Simulation summary

| compound | symmetry | method | result |
|---|---|---|---|
| Cd3MgS4 | No. 156 | PET-OMat-S (machine-learned potential) | atomic volume 25.4 Å3/atom |
| Rb4PI | No. 166 | r2SCAN meta-GGA | lowest zone-centre optic mode frequency (negative when imaginary) 32.96 1/cm |
| Au3Ba2Si | No. 25 | DFT (PBEsol) | atomic volume 26.7 Å3/atom |
| Li7O2I3 | I4/mmm | vdW-DF3-opt1 | electron effective mass m* 0.86 m_0 |